Compound, Symmetry, System, Method, Substitution energy E_sub [eV]
TiAl3, C2/m, "Hf substituting for Ti, 1 in 6", PBEsol, 0.20